Computed values

1. AlGeTe3 in P-31m: optB86b-vdW formation energy -0.2 eV atom⁻¹
2. ordered TiCuSiAs0.5P0.5 in P4mm: PET-OMat-S (machine-learned potential) formation energy -0.5 eV atom⁻¹
3. Ir2PtZn4 in Cmmm: r²SCAN+SOC formation energy -0.3 eV atom⁻¹
4. SrInAlGe2 in P3m1: HSE06 (remark: doubtful: it includes the strain energy of another functional's geometry) formation energy -0.4 eV atom⁻¹
5. Cu3SbTe4 in C2/m: MS0 formation energy 0.0 eV atom⁻¹
6. Zn3AsClI2 in Pm: LDA formation energy -0.6 eV atom⁻¹
7. B6Si in R-3m: r2SCAN formation energy 0.0 eV atom⁻¹ [lab value: B6Si (phase not stated): formation enthalpy = -117 kJ/mol]
8. Cs3TaS2Se2 in Fmm2: PET-OMAD-S (machine-learned potential) formation energy -1.2 eV atom⁻¹
9. As2OSe2 in C2/m: r²SCAN+D3(BJ) formation energy -0.4 eV atom⁻¹
10. Zr2TiSnS6Se2 in Cm: LDA (remark: doubtful: it includes the strain energy of another functional's geometry) formation energy -1.2 eV atom⁻¹
11. Ti3VC2N2 in P4mm: MS1 (remark: doubtful: it includes the strain energy of another functional's geometry) formation energy -1.2 eV atom⁻¹
12. MgAgInGa in Cm: PBEsol+D3 (remark: doubtful: it includes the strain energy of another functional's geometry) formation energy -0.1 eV atom⁻¹